Calculated properties

We ran LAK with a full core hole on r2SCAN geometries on an O atom (neighbours Ga at 1.91 Å (which has 4 O), Zn at 2.00 Å (4 O), Zn at 2.07 Å (4 O), In at 2.27 Å (5 O)) in amorphous InGaZnO_x (In/Ga/Zn molar ratio 3/1/2) (quenched sample #3, defects: none, rearranged to lower energy, broadening: 1 eV, energy calibration: measured ZnO peak) (remark: such values missed their lab check; a learned potential made the glass) and found that its oxygen K-edge photoabsorption onset (defined by σ reaching 0.25 Mb) is 532.15 eV, its spectral centroid E$_c$ of the oxygen K-edge absorption in the range 528 to 548 eV is 538.19 eV, its oxygen K-edge absorption peak energy (1st of 3 peaks) is 533.5 eV, its O K-edge NEXAFS peak energy (2nd peak out of 3) is 536.8 eV and its position of the 3rd of 3 oxygen K-edge X-ray absorption peaks is 540.6 eV. We ran r2SCAN-D4/SMD//B3LYP-D4 on the aqueous cleavage of the Ta-O bond of TaO(OH)2-OTaO(OH)2 (a cluster model of Ta2O5) by H2O2 (keeping its O-O bond) (3 further explicit waters, etchant at 1 mol/L, a path on which the metal first binds the new group) (remark: this method missed its lab check; includes the metal's uptake of water; the metal may hold too few waters; forms with a further bridge, which can be much lower, were left out) and found that its free energy of the pre-reaction complex with respect to the isolated reactants at 25 °C is -71.0 kJ mol⁻¹, its Gibbs free energy of the first transition state (Ta-O bond formation) relative to the separated reactants at 25 °C is -51.0 kJ mol⁻¹, its Gibbs free energy at 25 °C of intermediate Int1 (after the metal binds a new ligand other than water, before bond cleavage) referenced to the infinitely separated reactants is -60.3 kJ mol⁻¹, its ΔG of the second intermediate vs. separated reactants (bond intact, new ligand other than H2O on the metal, 25 °C) is -87.0 kJ mol⁻¹, its third transition-state free energy at 25 °C for tantalum–oxygen bond formation with hydrogen transfer, referenced to infinitely separated reactants is -57.4 kJ mol⁻¹ and its G$_{rel}$ of intermediate 3 (bond intact, new non-H2O ligand on metal, zero at separated reactants, 25 °C) is -116.5 kJ mol⁻¹. When interstitial B (B$_{\mathrm{i}}$) in 4H-SiC (4H polytype, charge +2, spin 1/2, about C3v symmetry, nucleus: C with 4 Si at 1.87 to 1.90 Å, 4.49 Å from the atom with the most spin, mean of 3 alike) is calculated with PBEsol on HSE06 geometries, the carbon-13 contact hyperfine coupling is 11.3 MHz, the b(¹³C) (where A∥ = a + 2b) is 1.10 MHz and the Voronoi spin population of the atom is 0.012 electrons. We ran B3LYP-D4/C-PCM on the fourth transition state in the aqueous cleavage of the Si-O bond of SiF3-OB(OH)3⁻ (a cluster model of borosilicate glass) by HF2⁻ (3 further explicit waters, etchant at 1 mol/L, associative path; at this point: Si-O breaks) (remark: continuum solvation is poor at so high a charge) and found that its Si–O_LG distance (LG: leaving group) is 2.842 angstrom and its magnitude of the imaginary wavenumber is 59 cm^-1. We ran rev-vdW-DF2 on the reaction RhCp(CO)2* → RhCp(CO)* + CO* on Rh(111) precovered with 1.9 (Cp) per nm² (periodic surface cell of 1.57 square nanometres) and found that its Rh-C separation at the saddle point for the dissociating bond is 2.58 angstrom, its magnitude of the imaginary frequency at the transition state in the rigid-slab approximation is 114 cm^-1, its q$_{ads}$(TS), net Bader charge is -0.31 e and its ΔE$_{ZPE}$‡ for the forward reaction is -0.01 eV. We ran DFT (r2SCAN) on a defect pair of a substitutional In dopant and a Si interstitial (In$_{\mathrm{Si}}$–Si$_{\mathrm{i}}$) in c-Si (global-minimum configuration found for each charge state) and found that its P$_{min}$ (q = +1, E$_F$ at VBM), lowest principal value of the elastic dipole tensor P$_{ij}$ (P > 0 for expansion) is 9.3 eV, its intermediate principal value of the elastic dipole tensor (positive = expansive) for charge state +1, Fermi level at the VBM is 9.3 eV and its largest eigenvalue of the defect force-dipole tensor at charge +1, with the Fermi level at the valence band edge (positive when the defect expands the lattice) is 18.9 eV. We ran RPBE on silver volume diffusion in crystalline fcc gold (remark: the same calculation in r2SCAN missed its lab check) and found that its energy barrier for migration of the pair formed by Ag on an Au site and an Au vacancy is 0.50 eV. We ran DFT-LDA on TiO$_2$ (rutile, 8 f.u.) with Be-for-Ti substitution (×1) and interstitial Be (×1) (configuration: lowest energy found, geometry: stress-free, space group: P1, axes: ideal rutile with a ≤ b, single domain, 0 K, fixed strain) (remark: the same calculation in r2SCAN+rVV10 missed its lab check; the rutile cell is partly reconstructed; a very soft mode makes the permittivity uncertain along one axis; the cell is polar, so this may be a frozen ferroelectric's response; undoped rutile TiO2 comes out much too soft) and found that its mean zero-frequency dielectric permittivity ε(0) is 162, its static ε$_r$ (E ∥ a) is 189, its static permittivity ε$_b$ is 236 and its static dielectric constant along c is 61.4.